First-principles data

formula & space group & system & functional & remark & substitution energy E_sub [eV] \\
\hline
Ti3S & No. 63 & chlorine at the sulfur position (ClS), on 1 of 6 sublattice sites & GGA-PBEsol & - & 2.24 \\
Pd2In3 & P-3m1 & Cd substituting for In (6-fold site), 1 in 18 & MS-PBEl & doubtful: it includes the strain energy of another functional's geometry & 0.29 \\
Au9Ga2Bi & P6/mmm & Cd substituting for Ga, 1 in 6 & vdW-DF3-opt2 & doubtful: it includes the strain energy of another functional's geometry & 0.48 \\
CdSnSe2 & No. 123 & antimony at the cadmium position (SbCd), on 1 of 8 sublattice sites & rev-vdW-DF2 & doubtful: it includes the strain energy of another functional's geometry & 0.96 \\
IrY2Si & No. 5 & gold at the iridium position (AuIr), on 1 of 7 sublattice sites & mBEEF & doubtful: it includes the strain energy of another functional's geometry & -0.12 \\
AuCuIn2Te4 & I-4 & Cd substituting for Au, 1 in 5 & r²SCAN & doubtful & -0.35 \\
Ga2Rh2Sr & No. 67 & aluminum at the gallium position (AlGa) (4-fold site), on 1 of 12 sublattice sites & r2SCAN+D3(BJ)-ATM & - & -0.15 \\
wurtz-stannite HgCu2SiSe4 & - & tellurium at the mercury position (TeHg), on 1 of 4 sublattice sites & DFT-LDA & doubtful: it includes the strain energy of another functional's geometry & 1.88 \\
Pt5Al3 & Pbam & Ni substituting for Al (next to 2 Al and 10 Pt), 1 in 12 & MS1 & doubtful: it includes the strain energy of another functional's geometry & 2.23 \\
Hf5ScC6 & No. 12 & zirconium at the hafnium position (ZrHf) (site 1 of 3), on 1 of 20 sublattice sites & r²SCAN & - & 0.19 \\
Ga4Ca & No. 139 & lanthanum at the calcium position (LaCa), on 1 of 9 sublattice sites & GGA-PBEsol & doubtful & -0.77 \\
AlB2-type YB2 & - & palladium at the yttrium position (PdY), on 1 of 18 sublattice sites & AM05 & doubtful: it includes the strain energy of another functional's geometry & 2.01 \\
Pd & No. 225 & antimony substitutional (SbPd), on 1 of 27 sublattice sites & HSE & doubtful: it includes the strain energy of another functional's geometry & -3.11 \\
Sn3In2Mg3 & No. 2 & cadmium at the tin position (CdSn) (next to 4 In, 6 Mg and 2 Sn), on 1 of 12 sublattice sites & PET-OMAD-S (machine-learned potential) & - & 0.12 \\
ordered LaIn1.5Al0.5 & No. 69 & zirconium at the lanthanum position (ZrLa) (14-fold site), on 1 of 12 sublattice sites & HSE & - & 1.63 \\
rutile IrO2 & - & sulfur at the oxygen position (SO), on 1 of 16 sublattice sites & GGA-PBEsol & - & 2.12 \\
RhPCl2 & - & tellurium at the phosphorus position (TeP) in a sheet, on 1 of 9 sublattice sites & MACE-MPA-0+D3(BJ) (machine-learned potential) & - & 0.85 \\
Ga2Al4N3P3 & Cm & Si substituting for Ga (4-fold site), 1 in 4 & r2SCAN+rVV10 & - & 0.74 \\
TaTi5 & No. 189 & hafnium at the tantalum position (HfTa), on 1 of 6 sublattice sites & r²SCAN & - & -0.15 \\
A15 IrCr3 & - & platinum at the iridium position (PtIr), on 1 of 8 sublattice sites & PET-OMAD-S (machine-learned potential) & - & 0.12 \\
RhNb & No. 51 & silver at the rhodium position (AgRh) (site 1 of 2), on 1 of 12 sublattice sites & GGA-PBEsol & - & 1.55 \\
WTa15 & No. 221 & niobium at the tantalum position (NbTa) (site 1 of 4), on 1 of 30 sublattice sites & r2SCAN+SOC & - & 0.01 \\
Al2GaSb3 & No. 3 & lead at the gallium position (PbGa), on 1 of 4 sublattice sites & r2SCAN+rVV10+SOC & doubtful: it includes the strain energy of another functional's geometry & 1.27 \\
ordered Sn0.25Ge0.75S0.5Te0.5 & No. 6 & antimony at the germanium position (SbGe) (next to 1 S), on 1 of 12 sublattice sites & PET-OMAD-S (machine-learned potential) & - & 0.44 \\
CuSrAs & No. 109 & lanthanum at the strontium position (LaSr), on 1 of 10 sublattice sites & r²SCAN & - & -0.42 \\
AlB2-type ZrB2 & - & lanthanum at the zirconium position (LaZr), on 1 of 8 sublattice sites & HSE & - & 4.29 \\
Cu3AsSe4 & No. 215 & phosphorus at the arsenic position (PAs), on 1 of 8 sublattice sites & DFT-LDA & doubtful: it includes the strain energy of another functional's geometry & 0.05 \\
L12 Rh3Ti & - & copper at the titanium position (CuTi), on 1 of 8 sublattice sites & HSE & doubtful: it includes the strain energy of another functional's geometry & 3.66 \\
breyite (CaSiO3) & P-1 & Na substituting for Ca (site 3 of 3), 1 in 6 & HSE & - & 5.39 \\
AgZn3InS5 & P1 & Mg substituting for Zn (site 1 of 6), 1 in 12 & DFT-LDA & doubtful: it includes the strain energy of another functional's geometry & -1.35 \\
Co2Si & No. 62 & iron at the silicon position (FeSi), on 1 of 8 sublattice sites & r²SCAN & - & 1.28 \\
ordered W0.5Mo2.5Al & No. 115 & manganese at the tungsten position (MnW), on 1 of 4 sublattice sites & DFT-LDA & doubtful: it includes the strain energy of another functional's geometry & 0.32 \\